DFT results

Crystal & Symmetry & Theory & Result \\
\hline
RbNaMgBr$_{2}$Cl$_{2}$ & Pmc2$_{1}$, orthorhombic & r²SCAN & lattice thermal conductivity along a at 300 K by the Boltzmann equation in r2SCAN 1.02 W/(m K); lattice thermal conductivity along b at 300 K by the Boltzmann equation in r2SCAN 0.48 W/(m K); lattice thermal conductivity along c at 300 K by the Boltzmann equation in r2SCAN 0.51 W/(m K); free path beyond which half of the heat is carried at 300 K by the Boltzmann equation in r2SCAN 6.5 nm; mean lattice thermal conductivity with one isotope of each element at 300 K by the Boltzmann equation in r2SCAN 0.67 W/(m K); share of the heat-carrying phonons' scattering that is by four-phonon collisions at 300 K by the Boltzmann equation in r2SCAN 13.3 % \\
WSeS & Pnnm, orthorhombic & r2SCAN+D4 & lattice thermal conductivity along a at 300 K by the Boltzmann equation in r2SCAN 62.19 W/(m K); lattice thermal conductivity along b at 300 K by the Boltzmann equation in r2SCAN 2.36 W/(m K); lattice thermal conductivity along c at 300 K by the Boltzmann equation in r2SCAN 80.28 W/(m K); share of the heat-carrying phonons' scattering that is by four-phonon collisions at 300 K by the Boltzmann equation in r2SCAN 2.0 %; free path beyond which half of the heat is carried at 300 K by the Boltzmann equation in r2SCAN 190.9 nm; mean lattice thermal conductivity with one isotope of each element at 300 K by the Boltzmann equation in r2SCAN 51.72 W/(m K) \\